{"formula": "ion-pair production in the gas phase (e + CH₂Br₂ → CHBr₂⁺ + H⁻ + e)", "xc": "ωB97M-V//ωB97X-D3(BJ)", "remark": "not checked against measurements", "thermochemical onset at 0 K [eV]": 11.41}
{"formula": "the gas-phase dissociative electron attachment e⁻ + MoOCl2 → MoOCl + Cl⁻", "xc": "PBE0-D3(BJ)//ωB97X-D3(BJ)", "remark": "not checked against measurements", "thermochemical onset at 0 K [eV]": 0.86}
{"formula": "the gas-phase dissociative electron attachment e⁻ + NiF(OH) → NiF⁻ + OH", "xc": "PBE0-D3(BJ)//ωB97X-D3(BJ)", "remark": "not checked against measurements; a ground state's spin is unsure", "thermochemical onset at 0 K [eV]": 2.63}
{"formula": "gas-phase dissociative electron attachment e⁻ + LaMeCl2 → LaCl2⁻ + CH3", "xc": "CCSD(T)//ωB97X-D3(BJ)", "remark": "not checked against measurements", "thermochemical onset at 0 K [eV]": 1.30}
{"formula": "gas-phase dissociative electron attachment e⁻ + TaCl4(OEt) → TaCl3(OEt)⁻ + Cl", "xc": "ωB97M-V//ωB97X-D3(BJ)", "remark": "not checked against measurements; far from the other functionals; spin-contaminated", "thermochemical onset at 0 K [eV]": 2.21}
{"formula": "the gas-phase dissociative electron attachment e⁻ + AsClBr2 → AsClBr + Br⁻", "xc": "r2SCAN-D4//ωB97X-D3(BJ)", "remark": "not checked against measurements", "thermochemical onset at 0 K [eV]": -0.72}
{"formula": "process e⁻ + Zr(CF₃)Cl₃ → ZrCl₃⁻ + CF₃ (DEA, gas phase)", "xc": "ωB97M-V//ωB97X-D3(BJ)", "remark": "not checked against measurements; a ground state's spin is unsure", "thermochemical onset at 0 K [eV]": 1.41}
{"formula": "the gas-phase dissociative electron attachment e⁻ + iBu → iPr⁻ + CH2", "case": "parent molecule: isobutyl radical", "xc": "B2GP-PLYP-D3(BJ)//ωB97X-D3(BJ)", "remark": "not checked against measurements", "thermochemical onset at 0 K [eV]": 4.37}
{"formula": "the gas-phase dissociative electron attachment e⁻ + SiCl2(OMe) → SiCl2⁻ + OCH3", "xc": "PBE0-D3(BJ)//ωB97X-D3(BJ)", "remark": "not checked against measurements", "thermochemical onset at 0 K [eV]": 1.70}
{"formula": "SiF₂(OAc) + F⁺ + 2e⁻ channel in the electron ionization of gas-phase SiF₃(OAc)", "xc": "B2GP-PLYP-D3(BJ)//ωB97X-D3(BJ)", "remark": "not checked against measurements", "thermochemical onset at 0 K [eV]": 24.30}
{"formula": "electron-attachment-induced fragmentation of vapor-phase GeCl₂I into GeClI⁻ and neutral Cl", "xc": "PBE0-D3(BJ)//ωB97X-D3(BJ)", "remark": "not checked against measurements", "thermochemical onset at 0 K [eV]": 0.47}
{"formula": "process e⁻ + Mo(C₂H₄)(CO)₃ → Mo(C₂H₄)(CO)₂⁻ + CO (DEA, gas phase)", "xc": "PBE0-D3(BJ)//ωB97X-D3(BJ)", "remark": "not checked against measurements", "thermochemical onset at 0 K [eV]": 0.98}
{"formula": "gas-phase dissociative ionization e⁻ + Te(iPr)Cl → TeCl⁺ + iPr + 2 e⁻", "xc": "ωB97M-V//ωB97X-D3(BJ)", "remark": "not checked against measurements", "thermochemical onset at 0 K [eV]": 10.96}
{"formula": "gas-phase dissociative electron attachment e⁻ + BCl(NMe2) → B(NMe2) + Cl⁻", "xc": "CCSD(T)//ωB97X-D3(BJ)", "remark": "not checked against measurements", "thermochemical onset at 0 K [eV]": 0.12}
{"formula": "VOCl + O⁺ + 2e⁻ channel in the electron ionization of gas-phase VO₂Cl", "xc": "r2SCAN-D4//ωB97X-D3(BJ)", "remark": "not checked against measurements", "thermochemical onset at 0 K [eV]": 19.69}
{"formula": "the gas-phase dissociative ionization e⁻ + GeHEt2 → GeHEt + C2H5⁺ + 2 e⁻", "xc": "PBE0-D3(BJ)//ωB97X-D3(BJ)", "remark": "not checked against measurements", "thermochemical onset at 0 K [eV]": 10.16}
{"formula": "the gas-phase dissociative ionization e⁻ + Me2NNH2 → NMe2 + NH2⁺ + 2 e⁻", "case": "parent molecule: 1,1-dimethylhydrazine", "xc": "CCSD(T)//ωB97X-D3(BJ)", "thermochemical onset at 0 K [eV]": 13.71}
{"formula": "the gas-phase dissociative electron attachment e⁻ + GeCl3(NH2) → GeCl2(NH2)⁻ + Cl", "xc": "B2GP-PLYP-D3(BJ)//ωB97X-D3(BJ)", "remark": "not checked against measurements", "thermochemical onset at 0 K [eV]": 0.77}
{"formula": "the gas-phase ion-pair formation e⁻ + TiF2(OH) → TiF2⁺ + OH⁻ + e⁻", "xc": "PBE0-D3(BJ)//ωB97X-D3(BJ)", "remark": "not checked against measurements", "thermochemical onset at 0 K [eV]": 11.37}
{"formula": "process e⁻ + Re(OH)₃ → Re(OH)₂⁻ + OH (DEA, gas phase)", "xc": "ωB97M-V//ωB97X-D3(BJ)", "remark": "not checked against measurements", "thermochemical onset at 0 K [eV]": 3.09}
{"formula": "gas-phase dissociative electron attachment e⁻ + ZrMeCl2 → ZrMeCl⁻ + Cl", "xc": "B2GP-PLYP-D3(BJ)//ωB97X-D3(BJ)", "remark": "not checked against measurements; spin-contaminated", "thermochemical onset at 0 K [eV]": 4.43}
{"formula": "the gas-phase dissociative ionization e⁻ + GeH2Ph → GeH2⁺ (as loosely held pieces) + Ph + 2 e⁻", "xc": "r2SCAN-D4//ωB97X-D3(BJ)", "remark": "not checked against measurements", "thermochemical onset at 0 K [eV]": 11.57}
{"formula": "RuH + Cl⁺ + 2e⁻ channel in the electron ionization of gas-phase RuHCl", "xc": "r2SCAN-D4//ωB97X-D3(BJ)", "remark": "not checked against measurements; a ground state's spin is unsure", "thermochemical onset at 0 K [eV]": 16.66}
{"formula": "electron-attachment-induced fragmentation of vapor-phase SiH₂I into SiH₂⁻ and neutral I", "xc": "r2SCAN-D4//ωB97X-D3(BJ)", "remark": "not checked against measurements", "thermochemical onset at 0 K [eV]": 1.27}
{"formula": "electron-attachment-induced fragmentation of vapor-phase MoCl₃I into MoCl₂I⁻ and neutral Cl", "xc": "PBE0-D3(BJ)//ωB97X-D3(BJ)", "remark": "not checked against measurements", "thermochemical onset at 0 K [eV]": 0.89}
{"formula": "gas-phase electron-impact dissociative ionization e + GaCl₂(OSiH₃) → GaCl₂⁺ + SiH₃O + 2e", "xc": "CCSD(T)//ωB97X-D3(BJ)", "remark": "not checked against measurements", "thermochemical onset at 0 K [eV]": 12.70}
{"formula": "gas-phase dissociative electron attachment e⁻ + GaMe(O2CH) → Ga(O2CH)⁻ (rearranged) + CH3", "xc": "B2GP-PLYP-D3(BJ)//ωB97X-D3(BJ)", "remark": "not checked against measurements", "thermochemical onset at 0 K [eV]": 0.92}
{"formula": "reaction ScH₂(g) + e⁻ → ScH⁺(g) + H(g) + 2e⁻", "xc": "ωB97M-V//ωB97X-D3(BJ)", "remark": "not checked against measurements", "thermochemical onset at 0 K [eV]": 8.96}
{"formula": "gas-phase dissociative electron attachment e⁻ + GaCl2(StBu) → GaCl2⁻ + StBu", "xc": "PBE0-D3(BJ)//ωB97X-D3(BJ)", "remark": "not checked against measurements", "thermochemical onset at 0 K [eV]": 0.31}
{"formula": "ScF + O⁺ + 2e⁻ channel in the electron ionization of gas-phase ScOF", "xc": "r2SCAN-D4//ωB97X-D3(BJ)", "remark": "not checked against measurements", "thermochemical onset at 0 K [eV]": 20.63}
{"formula": "C₂F₅⁺ formation from an isolated C₄F₁₀ molecule (e⁻ + C₄F₁₀ → C₂F₅ + C₂F₅⁺ + 2e⁻)", "case": "parent molecule: decafluorobutane", "xc": "ωB97M-V//ωB97X-D3(BJ)", "thermochemical onset at 0 K [eV]": 12.91}
{"formula": "gas-phase dissociative ionization e⁻ + Ru(EtCp)Et(CO)2 → Ru(EtCp)(CO)2⁺ (rearranged) + C2H5 + 2 e⁻", "xc": "ωB97M-V//ωB97X-D3(BJ)", "remark": "not checked against measurements", "thermochemical onset at 0 K [eV]": 8.73}